Calculated properties

free-standing 2H-MoSe2 monolayer with Fe at the Mo site by r²SCAN+rVV10 (remark: such values missed their lab check) → trap level Et − Ev (0/-) 1.13 eV, trap depth Ec − Et (0/-) 0.44 eV, vacuum-aligned ε(0/-1) -4.45 eV, trap level Et − Ev (-/2-) 2.02 eV, trap depth Ec − Et (-/2-) -0.45 eV, vacuum-aligned ε(-1/-2) -3.56 eV
B-Ta2O5 in C2/c, Ga on Ta's site by G0W0@r²SCAN + r²SCAN relaxation energies (remark: the host's gap is unsure; the carriers probably lie mostly on the host's atoms; not converged with the cell's size; not checked against measurements) → trap level Et − Ev (0/-) 1.18 eV
HfZrO4 in Pc, monoclinic, O self-interstitial, ordered alloy, lowest-energy configuration for each charge state by DD-r²SCAN (remark: not checked against measurements) → trap level Et − Ev (0/2-) 2.62 eV, pressure coefficient of the energy separation from the VBM up to the (0/-2) level 2 meV/GPa, pressure coefficient of the energy separation from the (0/-2) level up to the CBM 11 meV/GPa
vacancy at a S site in free-standing monolayer puckered SnS by rev-vdW-DF2 (remark: an unsure charge correction; its spin or shape changed in this method; such values missed their lab check) → trap level Et − Ev (2+/+) 0.22 eV, trap depth Ec − Et (2+/+) 1.29 eV, vacuum-aligned ε(+2/+1) -4.58 eV
Cl adatom on a freestanding 1T-phase HfSe2 monolayer by HSE06 hybrid DFT (remark: such values missed their lab check) → trap level Et − Ev (+/-) 0.34 eV, trap depth Ec − Et (+/-) 1.02 eV, vacuum-aligned ε(+1/-1) -5.80 eV
N2_S defect in free-standing single-layer 2H-MoS2 by dielectric-dependent range-separated hybrid r²SCAN (remark: the same atoms are lower as another defect; such values missed their lab check) → trap level Et − Ev (+/0) 0.58 eV, trap depth Ec − Et (+/0) 2.18 eV, vacuum-aligned ε(+1/0) -6.08 eV, trap level Et − Ev (0/-) 2.40 eV, trap depth Ec − Et (0/-) 0.36 eV, vacuum-aligned ε(0/-1) -4.26 eV
monoclinic HfO2 in P21/c, monoclinic, complex formed by a Mg dopant on a Hf site and a N dopant on an O site, energetically preferred configuration in each charge state by HSE06 hybrid DFT (remark: its two charges lie on unlike sites or axes; not checked against measurements) → trap level Et − Ev (+/0) 2.24 eV, pressure coefficient of the energy separation from the VBM up to the (+1/0) level -14 meV/GPa, pressure coefficient of the energy separation from the (+1/0) level up to the CBM 15 meV/GPa
diamond cubic Si, Cr at a substitutional site, total magnetization (μB): 2 for q = 0, 3 for q = -1 by HISS (remark: may be a broken-symmetry spin state; this method missed its lab check) → trap level Et − Ev (0/-) 1.04 eV, trap depth Ec − Et (0/-) 0.38 eV
beta-Si3N4, C dopant on a Si site, energetically preferred configuration in each charge state by HSE06 hybrid DFT (remark: not checked against measurements) → trap level Et − Ev (+/0) 0.41 eV, pressure coefficient of the energy separation from the VBM up to the (+1/0) level -41 meV/GPa, pressure coefficient of the energy separation from the (+1/0) level up to the CBM 55 meV/GPa
2H-WS2 in P63/mmc, Mn on W's site by DD-RSH-CAM (remark: less sure for a partly filled d or f shell; this method missed its lab check) → trap level Et − Ev (0/-) 0.46 eV, trap depth Ec − Et (0/-) 1.16 eV
alpha-Al2O3 in R-3c, rhombohedral, Se dopant on an O site, net spin 1 μB at charge +3 and 0 μB at charge +2, in a metastable form at charge +3 and +2 by HISS (remark: one charge is never the lowest (negative U); this method missed its lab check) → trap level Et − Ev (3+/2+) 3.11 eV, trap depth Ec − Et (3+/2+) 6.34 eV
an adatom of Cl on free-standing monolayer PdS2 (pentagonal) by rev-vdW-DF2 (remark: such values missed their lab check) → trap level Et − Ev (+/0) -0.22 eV, trap depth Ec − Et (+/0) 1.51 eV, vacuum-aligned ε(+1/0) -6.00 eV